Calculated properties

[PET-OMat-S (machine-learned potential)] tetragonal Co4Al3SiGe4 (I-42m, No. 121): polycrystalline shear wave velocity = 2.686 km s⁻¹, Debye temperature from elastic wave velocities = 366.4 K
[HSE12s] monoclinic Ta4NbFe (C2/m, No. 12): calculated VBM–CBM gap = 0.00 eV
[SevenNet-l3i5 (machine-learned potential)] rutile lead dioxide: enthalpy of formation = -0.83 eV per atom [lab value: formation enthalpy -277.4 kJ/mol (tetragonal, 298 K)]
[PBEsol] rhombohedral SrLaAsS (R3m, No. 160): enthalpy of formation = -1.80 eV per atom
[rVV10] monoclinic ordered Zr0.5Ti0.5Se2 (P2/m, No. 10), point defect Al_{Zr}, 1 out of 4: N(E) within ~0.4 eV of E_F = 0.256 states/eV per atom
[rVV10+U] CsMnBiCl6 (P312), neutral Cl vacancy, 27-atom cell: largest atomic spin magnetic moment = 4.600 μ_B
[PBEsol] monoclinic MgNi6In5 (100) surface (C2/m, No. 12), 13.1 Å thick layer: surface energy = 1.17 J/m^2
[r2SCAN] tetragonal ZrMn2B2 (100) surface (I4/mmm, No. 139), 10.1 Å thick layer: work function φ = 4.14 eV
[PBEsol] monoclinic Li7Mg5Ni4Ag2 (Cm, No. 8): N(E) within ~0.4 eV of E_F = 0.417 states/eV per atom, enthalpy of mixing ΔH_mix from the P-3m1 end members Mg6Ni2Ag and Li6Ni2Ag = -21.44 meV/atom
[PBEsol] orthorhombic VNb2TaO8 (010) surface (Imm2, No. 44), 6.8 Å thick layer (remark: not the ground state): N(E) within ~0.2 eV of E_F = 0.419 states/eV per atom, spin polarization P close to the Fermi level = 10.48 %, largest atomic spin magnetic moment = 1.708 μ_B
[PBEsol] trigonal RbPbTlBr6 (P312, No. 149) (remark: doubtful): directionally averaged hole effective mass (harmonic mean) = 3.826 m_0
[vdW-DF3-opt2] LiGeBiTe3 (P3m1) (remark: doubtful: it includes the strain energy of another functional's geometry): enthalpy of formation = -0.37 eV per atom